Calculated properties

Calculations on α-Ti(0001) surface (11.5 Å thick layer) with DFT (LDA) yield a work function of 4.70 eV. In experiments on it, the work function is 4.45 eV (hcp, (0001) face).

Calculations on Pb3SeTe2(10-10) surface (P-3m1) (3.9 Å thick layer) with DFT-PBEsol yield an ionization energy of 4.08 eV.